First-principles data

crystal  space group  case  functional  density of states within about 0.4 eV of the Fermi level [states/eV per atom]
Cu<sub>4</sub>In<sub>2</sub>MgTi  P4/mmm  scandium on the titanium site, substituted fraction x = 1/4  AM05  0.344